Calculations on the etch step (*O)3HfF + H2O(g) → (*O)2HfF(OH)···*OH (H2O adding across the Hf-O back bond; Hf in place of the reacting Si atom) on α-cristobalite SiO₂(101) surface with 4.9 single silanols/nm² (1.63 nm² slab model) with transition-state theory on RPBE//r²SCAN+rVV10 (remark: r2SCAN+rVV10 missed its lab check on barriers) yield a log10 of the rate of crossing the barrier in s⁻¹ (from the gas at 1 Torr, per free site, 250 °C) of -0.4, a log10 of the rate of crossing the barrier in s⁻¹ (from the gas at 1 Torr, per free site, 600 °C) of 0.7, a log10 of the rate constant of crossing the barrier in s⁻¹ (from the adsorbed state, 25 °C) of 1.2, a log10 of the rate constant of crossing the barrier in s⁻¹ (from the adsorbed state, 250 °C) of 6.3 and a log10 of the rate constant of crossing the barrier in s⁻¹ (from the adsorbed state, 600 °C) of 9.1. With transition-state theory on RPBE//r²SCAN+rVV10, we obtain for the reaction Si-H* + ZrCl4 → Si-ZrCl3* + HCl (ligand exchange on a hydrogen-ended surface) on dimerized Si(100)-(2×1), θ(H) = 1 ML, one H on every dimer atom (lateral cell area of 1.18 nm²) (remark: not checked against measurements; the products lie above the transition state) a log10 of the rate of crossing the barrier in s⁻¹ (from the gas at 1 Torr, per free site, 100 °C) of -27.7, a log10 of the rate of crossing the barrier in s⁻¹ (from the gas at 1 Torr, per free site, 200 °C) of -21.4, a log10 of the rate of crossing the barrier in s⁻¹ (from the gas at 1 Torr, per free site, 300 °C) of -17.3 and a log10 of the rate of crossing the barrier in s⁻¹ (from the gas at 1 Torr, per free site, 400 °C) of -14.4.